Computed values

Within r2SCAN, Sn$_7$Sb [I$\bar{4}$2m] (remark: without LO-TO splitting) is found to have a highest-frequency Γ mode without LO–TO splitting of 131 cm^-1. Be3Zn3S5Se [P3m1] (+2% biaxial strain in the (0001) plane, other dimensions held) was studied in r2SCAN (remark: without LO-TO splitting), where its highest-frequency Γ mode without LO–TO splitting equals 616 cm^-1. Within MACE-MPA-0 (machine-learned potential), Al$_2$In$_3$N$_2$As$_3$ [R3m] (remark: without LO-TO splitting) is found to have a highest-frequency Γ mode without LO–TO splitting of 663 cm^-1. Within PBEsol, CdZn$_3$Mg$_2$Se$_2$Te$_4$ [C2] (remark: without LO-TO splitting) is found to have a highest-frequency Γ mode without LO–TO splitting of 282 cm^-1. Within PET-MAD-S 1.6 (machine-learned potential), In$_4$P$_3$Sb [Pmm2] (on the lattice of In4As3Sb) (remark: without LO-TO splitting) is found to have a highest-frequency Γ mode without LO–TO splitting of 291 cm^-1. AgF$_2$H [P6$_3$/mmc] (+4.5% shear strain between [1-100] and [0001]) was studied in r2SCAN (remark: without LO-TO splitting), where its highest-frequency Γ mode without LO–TO splitting equals 2017 cm^-1. NiCoPt$_2$Ca$_2$P$_4$ [C222] was studied in PET-OMat-S (machine-learned potential) (remark: without LO-TO splitting), where its highest-frequency Γ mode without LO–TO splitting equals 381 cm^-1. Pb$_3$Se$_4$ [C2/m] (on the lattice of Sn3Se4) was studied in r2SCAN (remark: without LO-TO splitting), where its highest-frequency Γ mode without LO–TO splitting equals 162 cm^-1. Within r2SCAN+D3(BJ), VNO$_5$ [P4/nmm] (remark: without LO-TO splitting) is found to have a highest-frequency Γ mode without LO–TO splitting of 1062 cm^-1. Within PBEsol, Ga4B2As3Sb3 [P3m1] (+1.5% biaxial strain in the (0001) plane, other dimensions held) (remark: without LO-TO splitting) is found to have a highest-frequency Γ mode without LO–TO splitting of 617 cm^-1. Pb$_2$Ge$_2$STe$_3$ [R3m] was studied in PBEsol (remark: without LO-TO splitting), where its highest-frequency Γ mode without LO–TO splitting equals 197 cm^-1. Ga$_2$Ni$_2$RuCuTa$_2$ [C222] was studied in HSE06 (remark: without LO-TO splitting), where its highest-frequency Γ mode without LO–TO splitting equals 247 cm^-1. Within HSE06, Cu$_2$BaSi [Pmmn] (remark: without LO-TO splitting) is found to have a highest-frequency Γ mode without LO–TO splitting of 289 cm^-1. Within r2SCAN, Cd2InAl3O8 [R-3m] (remark: without LO-TO splitting) is found to have a highest-frequency Γ mode without LO–TO splitting of 724 cm^-1. Cu$_2$RhPt [Fm$\bar{3}$m] was studied in PBEsol (remark: without LO-TO splitting), where its highest-frequency Γ mode without LO–TO splitting equals 238 cm^-1. HfTiS$_4$ [P$\bar{6}$m2] was studied in r2SCAN+D3(BJ) (remark: without LO-TO splitting), where its highest-frequency Γ mode without LO–TO splitting equals 390 cm^-1. Be2CuGaTe4 [I-42m] was studied in r2SCAN (remark: without LO-TO splitting), where its highest-frequency Γ mode without LO–TO splitting equals 462 cm^-1. half-Heusler VCoSn [F-43m] was studied in PBEsol (remark: without LO-TO splitting), where its highest-frequency Γ mode without LO–TO splitting equals 268 cm^-1. IO$_2$F [Cc] was studied in PET-OMat-S+D3(BJ) (machine-learned potential) (remark: without LO-TO splitting), where its highest-frequency Γ mode without LO–TO splitting equals 853 cm^-1. Within MACE-MPA-0 (machine-learned potential), AlCoRuHf [F$\bar{4}$3m] (remark: without LO-TO splitting) is found to have a highest-frequency Γ mode without LO–TO splitting of 293 cm^-1. Within HSE06, AlGaSSe$_2$ [Cc] (-1.5% biaxial strain in the (001) plane) (remark: without LO-TO splitting) is found to have a highest-frequency Γ mode without LO–TO splitting of 488 cm^-1. Zr2PdAl3 [R-3m] was studied in MACE-MPA-0 (machine-learned potential) (remark: without LO-TO splitting), where its highest-frequency Γ mode without LO–TO splitting equals 356 cm^-1. Ruddlesden–Popper Cd$_2$Cs$_3$Cl$_7$ was studied in r2SCAN (remark: without LO-TO splitting), where its highest-frequency Γ mode without LO–TO splitting equals 230 cm^-1. Within HSE06, Be$_2$Li$_3$NaS$_4$ [Cm] (at 8 GPa) (remark: without LO-TO splitting) is found to have a highest-frequency Γ mode without LO–TO splitting of 674 cm^-1.